According to PBE0-D3(BJ), the gas-phase reaction InH2(SH) → InH + H2S (remark: not checked against measurements) has an activation enthalpy at 298 K (one step) of 183.5 kJ/mol and an activation entropy at 298 K and 1 bar (one step) of 10 J/(mol K).

At the ωB97M-V//PBE0-D3(BJ) level, the gas-phase reaction Cu(NEtMe) → CuH + MeN=CHMe (remark: not checked against measurements) shows an activation enthalpy at 298 K (one step) of 130.5 kJ/mol, a Gibbs energy of activation at 298 K and 1 bar (one step) of 131 kJ/mol, a Gibbs energy of activation at 500 K and 1 bar (one step) of 132 kJ/mol and a Gibbs energy of activation at 700 K and 1 bar (one step) of 132 kJ/mol.

According to r2SCAN-D4//ωB97X-D3(BJ), the gas-phase reaction SiCl3(CH2CH2CH3) + Si(OH)(OSiH3)3 → Si(OSiH3)3(OSiCl2(CH2CH2CH3)) + HCl (second reactant: a molecular model of a lone silanol; surface modeled: silica) (remark: not checked against measurements; part of the path wasn't followed, so the barrier may be higher) has an activation enthalpy at 298 K (from separated reactants, singlet path) of 47.1 kJ/mol.

According to r2SCAN-D4//ωB97X-D3(BJ), the gas-phase reaction WCl5 + Si(OH)(OSiH3)3 → W(OSi(OSiH3)3)Cl4 + HCl (second reactant: a molecular model of a lone silanol; surface modeled: silica) (remark: not checked against measurements; strong spin-orbit coupling is left out) has an activation enthalpy at 298 K (from separated reactants, doublet path) of -21.2 kJ/mol.

At the rev-vdW-DF2//PBE0-D3(BJ) level, the gas-phase reaction cyclo[C(CH3)CH2CH2CH2CH] → cyclo[C(CH3)CHCH2CHCH] + H2 (remark: the same calculation in ωB97M-V missed its lab check on main-group barriers) shows an activation enthalpy at 298 K (one step) of 208.2 kJ/mol.

At the r2SCAN-D4//PBE0-D3(BJ) level, the gas-phase reaction Ta(NEt)(OiPr)3 → Ta(NEt)(OH)(OiPr)2 + propene (remark: not checked against measurements) shows an activation enthalpy at 298 K (one step) of 230.5 kJ/mol.

At the RPBE//PBE0-D3(BJ) level, the gas-phase reaction Cu(dmap)2 → CuH(dmap) + CH3N(CH3)CH2C(CH3)O (dmap: 1-dimethylamino-2-propoxide) (remark: the same calculation in ωB97M-V missed its lab check on main-group barriers) shows an activation enthalpy at 298 K (one step) of 121.6 kJ/mol.

At the ωB97M-V//ωB97X-D3(BJ) level, the gas-phase reaction MoH2Cp2 + HOSiH2OSiH2OH → MoH(OSiH2OSiH2OH)Cp2 + H2 (second reactant: a molecular model of a pair of neighbouring silanols; surface modeled: silica) (remark: not checked against measurements; a proton relay through the neighboring OH wasn't searched, and can be far lower) shows an activation enthalpy at 298 K (from separated reactants, singlet path) of 146.5 kJ/mol.